Task: estimate the CCSD(T)//ωB97X-D3(BJ) result for the gas-phase dissociative ionization e⁻ + C2F3I → CFI⁺ + CF2 + 2 e⁻ (parent molecule: trifluoroiodoethylene).
Answer: thermochemical threshold energy at 0 K 12.96 eV

Q: What does PBE0-D3(BJ)//ωB97X-D3(BJ) give for the reaction W(CO)(N$_{2}$)(g) + e⁻ → W(N$_{2}$)⁻(g) + CO(g) (remark: not checked against measurements; a ground state's spin is unsure)?
A: The thermochemical threshold energy at 0 K is 0.70 eV.

Q: What does r2SCAN-D4//ωB97X-D3(BJ) give for WCl$_{2}$Br⁻ formation by electron attachment to gas-phase WCl$_{2}$Br$_{2}$ with loss of a neutral bromine atom (remark: not checked against measurements)?
A: The thermochemical threshold energy at 0 K is 1.64 eV.

Q: What does r2SCAN-D4//ωB97X-D3(BJ) give for the loss of Br⁻ from TiCl$_{3}$Br on gas-phase electron attachment to leave neutral TiCl$_{3}$ (remark: not checked against measurements)?
A: The thermochemical threshold energy at 0 K is 0.19 eV.

Q: What does CCSD(T)//ωB97X-D3(BJ) give for electron-impact cracking of SiH$_{2}$F gas to SiH$_{2}$⁺ + F + 2e⁻ (remark: not checked against measurements)?
A: The thermochemical threshold energy at 0 K is 14.47 eV.

Task: estimate the ωB97M-V//ωB97X-D3(BJ) result for the gas-phase dissociative ionization e⁻ + SnCl3(NEtMe) → SnCl2(NEtMe) + Cl⁺ + 2 e⁻ (remark: not checked against measurements).
Answer: thermochemical threshold energy at 0 K 16.29 eV

Q: What does ωB97M-V//ωB97X-D3(BJ) give for WCl$_{4}$(OH$_{2}$)⁻ formation by electron attachment to gas-phase WCl$_{5}$(OH$_{2}$) with loss of a neutral chlorine atom (remark: not checked against measurements; far from the other functionals)?
A: The thermochemical threshold energy at 0 K is 0.26 eV.

Q: What does CCSD(T)//ωB97X-D3(BJ) give for the gas-phase ion-pair formation e⁻ + Ta(NEt)H3 → TaH3⁻ + NEt⁺ (rearranged) + e⁻ (remark: not checked against measurements)?
A: The thermochemical threshold energy at 0 K is 12.83 eV.

Q: What does r2SCAN-D4//ωB97X-D3(BJ) give for the gas-phase dissociative ionization e⁻ + GaCl2(OiPr) → GaCl2 + OiPr⁺ (rearranged) + 2 e⁻ (remark: not checked against measurements)?
A: The thermochemical threshold energy at 0 K is 9.20 eV.

Task: estimate the r2SCAN-D4//ωB97X-D3(BJ) result for the gas-phase dissociative electron attachment e⁻ + GaMe2(CH2Ph) → GaMe2 + CH2Ph⁻ (remark: not checked against measurements).
Answer: thermochemical threshold energy at 0 K 1.70 eV

Task: estimate the B2GP-PLYP-D3(BJ)//ωB97X-D3(BJ) result for the gas-phase ion-pair dissociation e⁻ + GaHI$_{2}$ → GaHI⁺ + I⁻ + e⁻ (remark: not checked against measurements).
Answer: thermochemical threshold energy at 0 K 7.27 eV

Task: estimate the CCSD(T)//ωB97X-D3(BJ) result for the NH$_{2}$⁻ + WO fragmentation channel in DEA to gaseous WO(NH$_{2}$) (remark: not checked against measurements; a ground state's spin is unsure).
Answer: thermochemical threshold energy at 0 K 3.04 eV

Q: What does CCSD(T)//ωB97X-D3(BJ) give for the gas-phase dissociative electron attachment e⁻ + Zn(NMe2) → Zn + NMe2⁻ (remark: not checked against measurements)?
A: The thermochemical threshold energy at 0 K is 0.01 eV.

Q: What does ωB97M-V//ωB97X-D3(BJ) give for the gas-phase ion-pair formation e⁻ + Ga(C5Me5) → Ga⁺ + C5Me5⁻ + e⁻ (remark: not checked against measurements)?
A: The thermochemical threshold energy at 0 K is 7.99 eV.

Task: estimate the CCSD(T)//ωB97X-D3(BJ) result for the gas-phase DI process e⁻ + (CF$_{3}$)$_{2}$C=CH$_{2}$ → 2e⁻ + CF$_{3}$C(CF$_{2}$)CH$_{2}$⁺ + F (parent molecule: hexafluoroisobutene).
Answer: thermochemical threshold energy at 0 K 13.08 eV

Task: estimate the B2GP-PLYP-D3(BJ)//ωB97X-D3(BJ) result for the gas-phase dissociative ionization e⁻ + EtCpH → C5H5⁺ (SMILES [C]1=CC=CC1) + C2H5 + 2 e⁻ (parent molecule: 1-ethylcyclopentadiene) (remark: this method's mean absolute error is over its lab check's limit; a ground state's spin is unsure).
Answer: thermochemical threshold energy at 0 K 12.77 eV

Q: What does PBE0-D3(BJ)//ωB97X-D3(BJ) give for the gas-phase dissociative electron attachment e⁻ + SiMe3Br → SiMe3 + Br⁻ (remark: not checked against measurements)?
A: The thermochemical threshold energy at 0 K is 0.99 eV.

Task: estimate the CCSD(T)//ωB97X-D3(BJ) result for the gas-phase dissociative electron attachment e⁻ + nBuOH → nBu⁻ + OH (parent molecule: 1-butanol) (remark: not checked against measurements).
Answer: thermochemical threshold energy at 0 K 3.96 eV

Q: What does PBE0-D3(BJ)//ωB97X-D3(BJ) give for the gas-phase dissociative electron attachment e⁻ + CHF2CF2CH2F → CHF2CF2CH2⁻ (as loosely held pieces) + F (parent molecule: 1,1,2,2,3-pentafluoropropane) (remark: not checked against measurements)?
A: The thermochemical threshold energy at 0 K is 2.61 eV.

Task: estimate the CCSD(T)//ωB97X-D3(BJ) result for the gas-phase dissociative electron attachment e⁻ + GaMe2Cl → GaMe2 + Cl⁻ (remark: not checked against measurements).
Answer: thermochemical threshold energy at 0 K 1.21 eV

Task: estimate the PBE0-D3(BJ)//ωB97X-D3(BJ) result for the gas-phase dissociative electron attachment e⁻ + ZnCl(NMe2) → Zn(NMe2) + Cl⁻ (remark: not checked against measurements).
Answer: thermochemical threshold energy at 0 K 1.01 eV

Q: What does PBE0-D3(BJ)//ωB97X-D3(BJ) give for the gas-phase reaction e + WCl$_{5}$(SH) → SH⁺ + WCl$_{5}$ + 2e (remark: not checked against measurements)?
A: The thermochemical threshold energy at 0 K is 11.80 eV.

Q: What does PBE0-D3(BJ)//ωB97X-D3(BJ) give for the gas-phase dissociative electron attachment e⁻ + RhCp(CO)(SMe2) → Rh(CO)(SMe2)⁻ + Cp (remark: not checked against measurements)?
A: The thermochemical threshold energy at 0 K is 2.40 eV.

Task: estimate the B2GP-PLYP-D3(BJ)//ωB97X-D3(BJ) result for the gas-phase reaction e + PH(NH$_{2}$) → NH$_{2}$⁺ + PH + 2e (remark: not checked against measurements; a structure keeps a stray imaginary mode).
Answer: thermochemical threshold energy at 0 K 14.32 eV

Q: What does PBE0-D3(BJ)//ωB97X-D3(BJ) give for the gas-phase dissociative ionization e⁻ + LaH2(OH) → LaH(OH)⁺ + H + 2 e⁻ (remark: not checked against measurements)?
A: The thermochemical threshold energy at 0 K is 8.01 eV.

Q: What does ωB97M-V//ωB97X-D3(BJ) give for the gas-phase ion-pair dissociation e⁻ + MoF$_{2}$Cl → MoFCl⁺ + F⁻ + e⁻ (remark: not checked against measurements)?
A: The thermochemical threshold energy at 0 K is 10.75 eV.

Q: What does CCSD(T)//ωB97X-D3(BJ) give for the gas-phase dissociative ionization e⁻ + Al(nBu)Cl2 → AlCl2 + nBu⁺ (rearranged) + 2 e⁻ (remark: not checked against measurements)?
A: The thermochemical threshold energy at 0 K is 10.57 eV.

Task: estimate the r2SCAN-D4//ωB97X-D3(BJ) result for electron-impact cracking of ClO$_{3}$ gas to ClO$_{2}$⁺ + O + 2e⁻ (remark: not checked against measurements).
Answer: thermochemical threshold energy at 0 K 12.44 eV

Q: What does r2SCAN-D4//ωB97X-D3(BJ) give for the loss of H⁻ from MgH(NH$_{2}$) on gas-phase electron attachment to leave neutral Mg(NH$_{2}$) (remark: not checked against measurements)?
A: The thermochemical threshold energy at 0 K is 2.17 eV.

Q: What does ωB97M-V//ωB97X-D3(BJ) give for the gas-phase ion-pair dissociation e⁻ + HfH$_{3}$Cl → HfH$_{3}$⁺ + Cl⁻ + e⁻ (remark: not checked against measurements)?
A: The thermochemical threshold energy at 0 K is 9.34 eV.

Q: What does ωB97M-V//ωB97X-D3(BJ) give for the gas-phase dissociative electron attachment e⁻ + TaI → Ta + I⁻ (remark: not checked against measurements; includes a large, rough spin-orbit shift; a ground state's spin is unsure; an atom's spin-orbit lowering may be too small)?
A: The thermochemical threshold energy at 0 K is -0.75 eV.

Task: estimate the PBE0-D3(BJ)//ωB97X-D3(BJ) result for the gas-phase dissociative ionization e⁻ + GaH3(NCMe) → GaH3 + MeCN⁺ + 2 e⁻ (NCMe: acetonitrile) (remark: not checked against measurements).
Answer: thermochemical threshold energy at 0 K 12.39 eV